Computed values

With DFT (r2SCAN), we obtain for O at the asymmetric 35.4° grain boundary (1 -4 1)/(-11 -4 5) (Σ27) in bcc Mo (lowest arrangement found, 3.17 solute atoms per nm²) (remark: not checked against measurements; the solute changed the boundary's structure) an average E_seg per solute atom with respect to the preferred site in bulk Mo, negative if bound of -2.87 eV.